{"compound": "Si", "system": "Cl_i center, charge 0, spin 1/2, about C2 symmetry, nucleus: Si with 4 Si at 2.35 to 2.36 Å, 3.25 Å from the atom with the most spin, mean of 2 alike", "method": "HSE06", "remark": "the cell is far too small for this state; sensitive to the k-mesh; the isotropic part lacks core polarization", "isotropic hyperfine constant a(²⁹Si) [MHz]": -17.3, "b(²⁹Si) (A∥ = a + 2b) [MHz]": 0.42}
{"compound": "4H-SiC", "system": "Ag_Si center, 4H polytype, charge -1, spin 1, on the hexagonal site of Si, about C3v symmetry, nucleus: Si with 4 C at 1.83 to 1.89 Å, 1.83 Å from the atom with the most spin, mean of 3 alike", "method": "DD-PBE0 on HSE06 geometries", "remark": "the isotropic part lacks core polarization", "isotropic hyperfine constant a(²⁹Si) [MHz]": 8.90, "b(²⁹Si) (A∥ = a + 2b) [MHz]": 0.17}